crystal & system & method & remark & molecular adsorption energy (negative if bound) [eV] \\
\hline
methylated amorphous SiO2 as a model for SiOCH, with 2.8 Si–CH3 nm⁻² and 1.4 OH nm⁻² & bis(cyclopentadienyl)ruthenium adsorbed, simulation cell cross-section 1.45 nm² & HSE06-D3(BJ)//r²SCAN+rVV10 & not checked against measurements; one patch of a glass that a learned potential made; the slab may have a lower form & -0.84 \\
bare ruthenium(0001) & tetrakis(dimethylamido)zirconium adsorbed, simulation cell cross-section 1.01 nm² & optB88-vdW//r²SCAN+rVV10 & not checked against measurements; crowded by its periodic images & -3.33 \\
bare tungsten(110) & bis(cyclopentadienyl)dihydridomolybdenum adsorbed on a full inhibitor layer of acetylacetone (enol) (bound by Hacac → C5H7O2* + ½ H2; 2.7 per nm²), simulation cell cross-section 1.48 nm² & rev-vdW-DF2//r²SCAN+rVV10 & not checked against measurements & -0.48 \\
pristine (100) surface of TiN & bis(ethylcyclopentadienyl)ruthenium adsorbed on a full inhibitor layer of butyltrihydroxysilane (bound by Si(nBu)(OH)3 → SiC4H11O3* + ½ H2; 5.6 per nm²), simulation cell cross-section 1.78 nm² & rev-vdW-DF2//r²SCAN+rVV10 & not checked against measurements; its electronic state is in doubt & -0.43 \\